First-principles data

compound  system  functional  remark  Bader atomic charge of the Cl atom taking part in the reaction, at the transition state [e]
amorphous HfO2 surface with an OH density of 6.7 nm⁻²  reaction O-H* + MoCl5 → O-MoCl4* + HCl at a full inhibitor layer of bis(dimethylamino)dimethylsilane (bound by SiMe2(NMe2)2 + H* → SiC4H12N* + C2H7N; 1.7 per nm²), less one molecule per cell,, 1.19 nm² supercell  r2SCAN+rVV10  an unconfirmed saddle; one patch of a glass that a learned potential made  -0.60